Simulation summary

monoclinic ZrO2 (P21/c), Al(Zr)-Cl(O), charge -1, spin 1/2, on the O site with 3 Zr at a mean 2.09 Å, about C1 symmetry, nucleus: Al with 5 O at 1.82 to 2.03 Å and 1 Cl at 2.33 Å, part of the defect, 4.64 Å from the atom with the most spin by r²SCAN on HSE06 geometries -> net spin on the atom (in its Voronoi cell) 0.000 electrons
Ge, C(Ge)-V(Ge), at the measured lattice, charge -3, spin 1/2, about Cs symmetry, nucleus: Ge with 4 Ge at 2.45 Å, 6.43 Å from the atom with the most spin, mean of 3 alike by DD-PBE0 on HSE06 geometries -> net spin on the atom (in its Voronoi cell) 0.010 electrons
monoclinic HfO2 (P21/c), point defect Nb(Hf), charge 0, spin 1/2, about C1 symmetry, nucleus: Hf with 7 O at 2.03 to 2.26 Å, 3.28 Å from the atom with the most spin by HSE -> net spin on the atom (in its Voronoi cell) 0.000 electrons
diamond (C), point defect Tc(C), charge +1, spin 1, about Td symmetry, nucleus: C with 4 C at 1.51 to 1.56 Å, 2.58 Å from the atom with the most spin, mean of 12 alike by r²SCAN on HSE06 geometries -> net spin on the atom (in its Voronoi cell) 0.027 electrons
hexagonal La2O3 (P-3m1), Y on La's site next to Y on La's site, charge +1, spin 1/2, about Cs symmetry, nucleus: La with 7 O at 2.35 to 2.74 Å, 4.76 Å from the atom with the most spin by HSE -> net spin on the atom (in its Voronoi cell) 0.003 electrons, net p spin on the atom (in its PAW sphere) 0.002 electrons
rutile SnO2 (P42/mnm), C on O's site, charge +3, spin 1/2, about C1 symmetry, nucleus: Sn with 5 O at 2.00 to 2.04 Å, 2.81 Å from the atom with the most spin by PBEsol on HSE06 geometries (remark: this charge is never the stable one; a lower, rearranged state exists) -> net spin on the atom (in its Voronoi cell) 0.055 electrons
Si, In(Si)-Cr(i), charge +1, spin 2, about Cs symmetry, nucleus: Si with 4 Si at 2.33 to 2.36 Å, 4.89 Å from the atom with the most spin by PBEsol on HSE06 geometries -> net spin on the atom (in its Voronoi cell) 0.029 electrons
beta-Si3N4 (P63/m), interstitial Rh, charge +2, spin 1/2, about Ci symmetry, nucleus: Si with 4 N at 1.72 to 1.80 Å, 3.45 Å from the atom with the most spin, mean of 2 alike by r²SCAN on HSE06 geometries -> net spin on the atom (in its Voronoi cell) 0.000 electrons
4H-SiC (P63mc), point defect Ta(i), 4H polytype, charge +2, spin 1/2, about Cs symmetry, nucleus: Si with 3 C at 1.76 to 1.92 Å and 1 Ta at 2.26 Å, 2.26 Å from the atom with the most spin by r²SCAN on HSE06 geometries -> net spin on the atom (in its Voronoi cell) -0.018 electrons
zinc-blende SiGe (F-43m), Fe on Si's site, an ordered alloy, charge -1, spin 5/2, about Td symmetry, nucleus: Si with 4 Ge at 2.39 to 2.40 Å, 3.93 Å from the atom with the most spin, mean of 12 alike by PBEsol on HSE06 geometries (remark: the ground state is unsure) -> net spin on the atom (in its Voronoi cell) 0.037 electrons
HfZrO4 (Pc), Si(Hf)-V(O), polar orthorhombic phase, Hf and Zr in alternate (001) planes, charge +1, spin 1/2, on the O site with 2 Hf and 2 Zr at a mean 2.19 Å, about C1 symmetry, nucleus: Zr with 6 O at 2.04 to 2.26 Å, 3.49 Å from the atom with the most spin by DD-PBE0 on HSE06 geometries (remark: this charge is never the stable one) -> net spin on the atom (in its Voronoi cell) 0.232 electrons
GaN, F(N)-Mn(Ga), charge +2, spin 2, about Cs symmetry, nucleus: F with 3 Ga at 2.17 to 2.22 Å and 1 Mn at 2.29 Å, part of the defect, 2.29 Å from the atom with the most spin by r²SCAN on HSE06 geometries -> net spin on the atom (in its Voronoi cell) 0.060 electrons
GaP, N(P)-V(Ga), charge -1, spin 1, about C3v symmetry, nucleus: P with 3 Ga at 2.34 to 2.36 Å, with the most spin, mean of 3 alike by HSE -> net spin on the atom (in its Voronoi cell) 0.469 electrons, net s spin on the atom (in its PAW sphere) 0.029 electrons, net p spin on the atom (in its PAW sphere) 0.249 electrons, net d spin on the atom (in its PAW sphere) -0.001 electrons
cubic Y2O3, Zr(Y)-H(i), charge -1, spin 1/2, on the Y site with 6 O at a mean 2.28 Å, about C1 symmetry, nucleus: Y with 6 O at 2.25 to 2.35 Å, 3.78 Å from the atom with the most spin by PBEsol on HSE06 geometries -> net spin on the atom (in its Voronoi cell) 0.069 electrons